First-principles data

monoclinic RbAu₂Se₂ (space group C2/m); r²SCAN+rVV10; formation energy -0.46 eV atom⁻¹
orthorhombic BeSiN₂ (beryllium silicon nitride) (space group Pca2₁); HSE06 hybrid DFT; formation energy -1.31 eV atom⁻¹
Ca5Pd3O12 (space group P-62m); DFT (PBEsol); formation energy -1.81 eV atom⁻¹
trigonal Cs₁₃Fe₂O₅ (space group P321); r2SCAN meta-GGA; formation energy -0.89 eV atom⁻¹
TiPtGa (space group P63/mmc); r2SCAN meta-GGA; formation energy -0.89 eV atom⁻¹
NeSrTa2O6 (space group P4/mmm); HSE06 hybrid DFT; formation energy -2.74 eV atom⁻¹
orthorhombic RbAuSe₂ (space group Pmmm); HSE06 hybrid DFT; formation energy -0.62 eV atom⁻¹
tetragonal MnFe₂O₄ (manganese ferrite) (space group I4̄2d); r²SCAN+U; formation energy -1.73 eV atom⁻¹; vs experiment: MnFe2O4 (spinel, Fd-3m): formation enthalpy = -293.5 kcal/mol, or -1.818 eV/atom (298 K, galvanic cell EMF)
triclinic SrScCl₅ (space group P1̄); r2SCAN meta-GGA; formation energy -2.59 eV atom⁻¹
monoclinic GdPdPt₃ (space group C2); r2SCAN meta-GGA; formation energy -0.82 eV atom⁻¹
tetragonal DyRh₄In₃ (space group I4/mmm); r2SCAN meta-GGA; formation energy -0.69 eV atom⁻¹
monoclinic CsAg₃Se₂ (space group C2/m); DFT (PBE); formation energy -0.44 eV atom⁻¹